A Zn atom (bonded to 4 O at 1.94 to 2.06 Å) (the lower in coupling of 2 such) in indium zinc oxide (amorphous, 1 In per 5 Zn) (quenched sample no. 2, free of defects) was studied in HSE06 on r2SCAN geometries (remark: such values missed their lab check; a learned potential made the glass), where its ⁶⁷Zn NQCC (C_Q) equals 15.4 MHz.
Within LAK on r2SCAN geometries, a Zn atom (bonded to 5 O; 2.80 Å from the defect) at interstitial H (charge -1; as a hydroxyl; nearest metals Ga at 2.6 Å, Zn at 2.6 Å, Zn at 2.8 Å, In at 2.9 Å and In at 3.1 Å) in amorphous InGaZnO₄ (a-InGaZnO₄) (remark: such values missed their lab check; a learned potential made the glass; metals trap two of the electrons, and in HSE06 such forms are almost never as stable as charge +1) is found to have a ⁶⁷Zn NQCC (C_Q) of -22.4 MHz.
A Zn atom (bonded to 4 O; 3.59 Å from the defect) at an O vacancy holding two H (charge +2; as one H on metal and a hydroxyl; the missing O was bonded to 1 In and 3 Zn; nearest metals Zn at 2.0 Å, Zn at 2.0 Å, In at 2.1 Å, Zn at 2.4 Å and Zn at 3.6 Å) in amorphous In-Ga-Zn oxide (In:Ga:Zn = 1:1:2) was studied in LAK on r2SCAN geometries (remark: such values missed their lab check; a learned potential made the glass), where its ⁶⁷Zn NQCC (C_Q) equals -25.7 MHz.
Within r²SCAN, a Zn atom (bonded to 4 O; to 5 O without the defect; 3.48 Å from the defect) at interstitial H (charge +1; as a hydroxyl; nearest metals Zn at 2.3 Å, In at 2.7 Å, Zn at 2.7 Å, Zn at 2.8 Å and In at 2.8 Å) in indium zinc oxide (amorphous, 1 In per 3 Zn) (remark: such values missed their lab check; a learned potential made the glass) is found to have a ⁶⁷Zn NQCC (C_Q) of 39.9 MHz and an asymmetry ηQ of the quadrupole coupling tensor of 0.36.
Within HSE06 on r2SCAN geometries, a Zn atom (bonded to 4 O at 1.94 to 2.08 Å) in amorphous 1:1:4 indium-gallium-zinc oxide (quenched sample no. 4, free of defects) (remark: such values missed their lab check; a learned potential made the glass) is found to have a ⁶⁷Zn NQCC (C_Q) of -13.6 MHz.
A Zn atom (bonded to 4 O; 3.69 Å from the defect) at an O vacancy holding one H (charge +1; as H on metal; the missing O was bonded to 2 Ga and 2 Zn; nearest metals Zn at 1.6 Å, Zn at 1.9 Å, Ga at 3.1 Å, Zn at 3.1 Å and Ga at 3.2 Å) in gallium zinc oxide (amorphous, 1 Ga per 1 Zn) was studied in r²SCAN (remark: such values missed their lab check; a learned potential made the glass; includes a lasting rearrangement of the glass), where its ⁶⁷Zn NQCC (C_Q) equals -15.9 MHz and its asymmetry ηQ of the quadrupole coupling tensor equals 0.43.
Within LAK on r2SCAN geometries, a Zn atom (bonded to 4 O; 3.58 Å from the defect) at interstitial H (charge -1; as a hydroxyl; nearest metals Ga at 2.4 Å, Zn at 2.5 Å, Zn at 2.6 Å, Zn at 2.7 Å and Ga at 2.9 Å) in amorphous 1:3:6 indium-gallium-zinc oxide (remark: such values missed their lab check; a learned potential made the glass; metals trap two of the electrons, and in HSE06 such forms are almost never as stable as charge +1; includes a lasting rearrangement of the glass) is found to have a ⁶⁷Zn NQCC (C_Q) of -22.2 MHz.
A Zn atom (bonded to 4 O; 2.75 Å from the defect) at interstitial H (charge -1; as a hydroxyl; nearest metals Zn at 2.5 Å, In at 2.7 Å, Zn at 2.7 Å, In at 3.0 Å and Ga at 3.1 Å) in amorphous 2:2:1 indium-gallium-zinc oxide was studied in r²SCAN (remark: such values missed their lab check; a learned potential made the glass; metals trap two of the electrons, and in HSE06 such forms are almost never as stable as charge +1), where its ⁶⁷Zn NQCC (C_Q) equals 13.4 MHz and its asymmetry ηQ of the quadrupole coupling tensor equals 0.62.
Within HSE06 on r2SCAN geometries, a Zn atom (bonded to 4 O; 2.84 Å from the defect) at interstitial H (charge -1; as a hydroxyl; nearest metals In at 2.6 Å, In at 2.7 Å, In at 2.7 Å, Zn at 2.8 Å and Ga at 2.9 Å) in amorphous 5:1:6 indium-gallium-zinc oxide (remark: such values missed their lab check; a learned potential made the glass; metals trap two of the electrons, and in HSE06 such forms are almost never as stable as charge +1; includes a lasting rearrangement of the glass; the sign means little, as η is near 1) is found to have a ⁶⁷Zn NQCC (C_Q) of -18.1 MHz.
Within HSE06 on r2SCAN geometries, a Zn atom (bonded to 3 O and 1 H; to 4 O without the defect; 1.72 Å from the defect) at an O vacancy holding one H (charge +1; as H on metal; the missing O was bonded to 1 In, 1 Ga and 1 Zn; nearest metals Ga at 1.6 Å, Zn at 2.0 Å, In at 2.4 Å, Zn at 3.5 Å and Zn at 3.7 Å) in amorphous 2:1:2 indium-gallium-zinc oxide (remark: such values missed their lab check; a learned potential made the glass) is found to have a ⁶⁷Zn NQCC (C_Q) of -22.7 MHz.
Within r²SCAN, a Zn atom (bonded to 4 O; 3.70 Å from the defect) at an O vacancy holding one H (charge +1; as H on metal; the missing O was bonded to 1 In, 1 Ga and 1 Zn; nearest metals Zn at 1.7 Å, Ga at 2.0 Å, In at 2.6 Å, Ga at 3.1 Å and Ga at 3.2 Å) in amorphous 1:3:2 indium-gallium-zinc oxide (remark: such values missed their lab check; a learned potential made the glass) is found to have a ⁶⁷Zn NQCC (C_Q) of 17.9 MHz and an asymmetry ηQ of the quadrupole coupling tensor of 0.60.
Within HSE06 on r2SCAN geometries, a Zn atom (bonded to 4 O at 1.96 to 2.10 Å) in indium zinc oxide (amorphous, 2 In per 1 Zn) (quenched sample no. 2, free of defects) (remark: such values missed their lab check; a learned potential made the glass) is found to have a ⁶⁷Zn NQCC (C_Q) of 29.0 MHz.